Calculated properties

When the (O_{As} + H_{i}) complex in zinc blende gallium arsenide (net spin 1 μB at charge +1 and 0 μB at charge 0, in a metastable form at charge 0) is calculated with HISS (remark: one charge is never the lowest (negative U); it has rearranged away from the named sites; such values missed their lab check), the vertical emission energy for radiative capture of an electron by the defect in charge state +1 is 0.35 eV and the E_abs for hole photoemission to the valence band from q = +1 (vertical) is 1.37 eV.
When Zn on Sn's site in rutile SnO2 (P42/mnm) (net spin 3 μB at charge +1 and 2 μB at charge 0) is calculated with hybrid DFT (HSE06) (remark: the same atoms are lower as another defect; such energies were too low in their lab check), the vertical emission energy for radiative capture of an electron by the defect in charge state +1 is 1.26 eV and the E_abs for hole photoemission to the valence band from q = +1 (vertical) is 1.60 eV.